DFT results

substrate-free ZrO2 film 6 cation layers thick, cut parallel to the (100) plane of the antipolar Pbca crystal, orientation given for a 10.1 × 5.3 × 5.1 Å bulk cell, top and bottom each with 2 × (O exchanged for 2 F) per 27 Å²; HSE06 on r2SCAN+rVV10 geometries (remark: this method missed its lab check; the k-mesh can miss a band edge); ionization energy from the bulk VBM averaged over both surfaces: 8.86 eV
freestanding (110)-oriented monoclinic Hf0.5Zr0.5O2 (P21/c) thin film with a thickness of 10 cation layers, plane-by-plane Hf/Zr ordering, uncovered surfaces; one-shot HSE06 on r2SCAN+rVV10 orbitals and geometries (remark: this method missed its lab check; the k-mesh can miss a band edge); ionization energy from the bulk VBM at the surface with the higher vacuum level: 6.92 eV; ionization energy from the bulk VBM at the surface with the lower vacuum level: 6.84 eV
substrate-free HfO2 film 6 cation layers thick, cut parallel to the (001) plane of the antipolar Pbca crystal, indices for (a, b, c) = (10.0, 5.2, 5.0) Å, 2 HF(ads) per 52 Å² on each side; r2SCAN+rVV10 (remark: not checked against measurements; sensitive to the arrangement of H; the k-mesh can miss a band edge); ionisation energy (mean of both faces): 8.00 eV; mean electron affinity of the two faces: 3.40 eV; theoretical band-gap energy (counting any surface states): 4.59 eV